{"formula": "threefold-coordinated Si atom bonded to two Ge and one Si close to the interface between a HfO2/SiO2 bilayer and Si0.75Ge0.25(001) epitaxially strained to Si", "case": "0.6 Å into the Si0.75Ge0.25 from interface 4, the lower (001) face of Si0.75Ge0.25 against SiO2, total charge 0, reaction: Si-H + NH3 → Si-NH2 + H2", "xc": "RPBE", "remark": "one path at one site in one model; the bonds that change differ from those named; an end point may not be fully relaxed; the path dips below its end; not checked against measurements", "E_FS relative to isolated neutral passivated site + NH3(g) [eV]": 1.48}